Calculated properties

V-doped SiGe (F-43m, 6.25% of Ge sites substituted, 1.5×10²¹ cm⁻³) (ordered alloy, neutral dopants in a periodic supercell, undoped r2SCAN lattice parameters, without SOC) was studied in HSE06 on r2SCAN geometries (remark: not checked against measurements; its carriers are neither clearly free nor bound; the valence band edge is ill-defined), where its Ē(V d, majority spin, VB) − E$_{VBM}$ equals -1.05 eV, its bottom of the majority-spin V d level in the valence band (above the valence band edge) equals -1.08 eV, its top of the majority-spin V-d-derived valence-band states above the valence band maximum equals -1.03 eV, its filling of the majority-spin V d level in the valence band equals 100 % and its share on V of the majority-spin V d level in the valence band equals 40 %.